When Zn3Ge3P3SbAs2 (Cm) is calculated with GGA-PBEsol, the volume is 21.9 Å³ per atom. We ran HISS+SOC on TiMnRhSn (F-43m, no. 216) and found that its volume is 14.5 Å³ per atom.